crystal, symmetry, system, method, remark, result
Ba7Zr(BO3)6, R-3, vacancy on the B sublattice (V_B), r2SCAN with HSE06 band edges, -, transition level (-/3-) above Ev 2.89 eV; transition level (-/3-) below Ec 2.85 eV
ordered ZnSnAs1.5P0.5, C2, vacancy on the P sublattice (V_P), DD-RSH-CAM, -, donor level (+/0) above Ev 0.39 eV; donor level (+/0) below Ec 0.68 eV; acceptor level (0/-) above Ev 0.62 eV; acceptor level (0/-) below Ec 0.44 eV
SrTiO3, P4mm, Nb substitutional on Ti (Nb_Ti), DFT-HSE06, "By its imaginary polar vibration the perfect crystal would distort at 0 K, and these numbers are for the undistorted form", donor level (+/0) above Ev 3.36 eV; donor level (+/0) below Ec 0.00 eV
Ga3O3(PO4), R3m, Ga self-interstitial (Ga_i), r2SCAN with HSE06 band edges, further charges may be stable, transition level (3+/+) above Ev 3.75 eV; transition level (3+/+) below Ec 1.68 eV
dolomite-type MgSn(BO3)2, -, vacancy on the B sublattice (V_B), r2SCAN with HSE06 band edges, -, double acceptor level (-/2-) above Ev 3.70 eV; double acceptor level (-/2-) below Ec 2.14 eV; triple acceptor level (2-/3-) above Ev 4.45 eV; triple acceptor level (2-/3-) below Ec 1.39 eV
SrZn2As2, P-3m1, Li substitutional on Sr (Li_Sr), DFT-HSE06, -, acceptor level (0/-) above Ev 0.01 eV; acceptor level (0/-) below Ec 1.13 eV
chalcopyrite Ga0.5Al0.5P, -, C substitutional on P (C_P), DFT-HSE06, -, acceptor level (0/-) above Ev 0.08 eV; acceptor level (0/-) below Ec 2.20 eV
Zn3TeSe2, Cc, "Se vacancy, site 4a at 0.39 0.42 0.13", DFT-HSE06, further charges may be stable, transition level (2+/0) above Ev 1.06 eV; transition level (2+/0) below Ec 1.21 eV
YVO4, Cmcm, "F on O's site, site 8f at 0 0.26 0.06", DFT-HSE06, -, donor level (+/0) above Ev 3.08 eV; donor level (+/0) below Ec 1.79 eV
TlCd(NO2)3, R3, H interstitial (H_i), DFT-HSE06, -, donor level (+/0) above Ev 2.04 eV; donor level (+/0) below Ec 1.82 eV; acceptor level (0/-) above Ev 2.53 eV; acceptor level (0/-) below Ec 1.32 eV
Ni2Sc2O7, Fd-3m, Sc self-interstitial (Sc_i), r2SCAN with HSE06 band edges, -, triple donor level (3+/2+) above Ev 1.62 eV; triple donor level (3+/2+) below Ec 0.39 eV
ZnIn2Se2S2, P1, "vacancy on the S sublattice (V_S), site 1a at 0.62 0.09 0.75", DD-RSH-CAM, -, transition level (2+/0) above Ev 0.99 eV; transition level (2+/0) below Ec 1.63 eV
PdTiO4, I41md, "O vacancy, site 8b at 0 0.3 0.5", DD-RSH-CAM, further charges may be stable, donor level (+/0) above Ev 1.76 eV; donor level (+/0) below Ec 0.82 eV
Te2O3F2, P-1, "F-on-O antisite (F_O), site 2i at 0.14 0.68 0.07", r2SCAN+rVV10 with HSE06 band edges, further charges may be stable, transition level (+/-) above Ev 3.38 eV; transition level (+/-) below Ec 1.28 eV
HfZrO4, Pc, "Sc on Hf's site next to Y on Zr's site, an ordered alloy", DFT-HSE06, -, transition level (0/2-) above Ev 1.06 eV; transition level (0/2-) below Ec 4.52 eV
TlHCO2, Pnna, vacancy on the O sublattice (V_O), DD-RSH-CAM, -, transition level (2+/0) above Ev 3.17 eV; transition level (2+/0) below Ec 2.65 eV; acceptor level (0/-) above Ev 4.74 eV; acceptor level (0/-) below Ec 1.08 eV; double acceptor level (-/2-) above Ev 5.09 eV; double acceptor level (-/2-) below Ec 0.73 eV